{"formula": "amorphous HfO2 with 6.7 OH/nm²", "case": "reaction O-H* + MoCl5 → O-MoCl4* + HCl at a full inhibitor layer of bis(dimethylamino)dimethylsilane (bound by SiMe2(NMe2)2 + H* → SiC4H12N* + C2H7N; 1.7 per nm²), less one molecule per cell,, slab cell with a surface area of 1.19 nm²", "xc": "HSE06-D3(BJ)//r²SCAN+rVV10", "remark": "not checked against measurements; an unconfirmed saddle; one patch of a glass that a learned potential made", "transition-state energy (relative to the separated reactants) [eV]": -1.82, "shift of the transition-state energy by the inhibitor (inhibited less uninhibited surface, each at its best site) [eV]": 0.54}